Within HSE06 on r²SCAN geometries, an O atom (neighbours Ga at 1.88 Å (which has 5 O), Ga at 1.91 Å (4 O), Ga at 1.94 Å (5 O); 2.38 Å from the defect) at interstitial H (charge 0; as unbonded H; nearest metals Ga at 2.6 Å, Ga at 2.9 Å, Ga at 2.9 Å, Ga at 2.9 Å and Ga at 3.0 Å) in amorphous form of Ga₂O₃ (remark: a learned potential made the glass; the structure isn't a minimum in HSE06; this form is never the stable one in HSE06) is found to have a net s spin on the atom (in its PAW sphere) of 0.003 electrons and a net p spin on the atom (in its PAW sphere) of 0.039 electrons.
A Ga atom (neighbours O at 1.82, 1.84 and 1.86 Å; nearest metal Zn at 3.13 Å; 1.84 Å from the defect) with the most spin in its sphere at an O vacancy (charge +1; the missing O was bonded to 1 Ga and 2 Zn; nearest metals Ga at 1.8 Å, Zn at 2.0 Å, Zn at 2.2 Å, Zn at 3.0 Å and Ga at 3.6 Å) in amorphous InGaZnO4 of low density (5.24 g/cm³) was studied in r²SCAN (remark: a learned potential made the glass; this form is never the stable one in HSE06), where its net s spin on the atom (in its PAW sphere) equals 0.070 electrons, its net p spin on the atom (in its PAW sphere) equals 0.080 electrons and its net d spin on the atom (in its PAW sphere) equals 0.011 electrons.
An In atom (neighbours O at 2.12, 2.14, 2.16 and 2.20 Å; nearest metal Zn at 2.88 Å; 2.07 Å from the defect) with the most spin in its sphere at an O vacancy (charge +1; the missing O was bonded to 1 In and 2 Zn; nearest metals Zn at 1.8 Å, In at 2.1 Å, Zn at 2.5 Å, In at 3.5 Å and In at 3.5 Å) in amorphous In-Zn mixed oxide with a molar In-to-Zn ratio of 2:1 was studied in r²SCAN (remark: a learned potential made the glass; this form is never the stable one in HSE06), where its net s spin on the atom (in its PAW sphere) equals 0.076 electrons, its net p spin on the atom (in its PAW sphere) equals 0.084 electrons and its net d spin on the atom (in its PAW sphere) equals 0.010 electrons.
Within r²SCAN, a Ga atom (neighbours O at 1.80, 1.80, 1.89 and 1.89 Å; nearest metal Ga at 3.06 Å; 4.73 Å from the defect) at an O vacancy (charge +1; the missing O was bonded to 1 In, 1 Ga and 1 Zn; nearest metals In at 2.0 Å, Ga at 2.1 Å, Zn at 2.2 Å, Ga at 3.3 Å and Ga at 3.7 Å) in amorphous In-Ga-Zn oxide (In:Ga:Zn = 1:4:1) (remark: a learned potential made the glass; this form is never the stable one in HSE06) is found to have a net s spin on the atom (in its PAW sphere) of 0.003 electrons, a net p spin on the atom (in its PAW sphere) of 0.003 electrons and a net d spin on the atom (in its PAW sphere) of 0.001 electrons.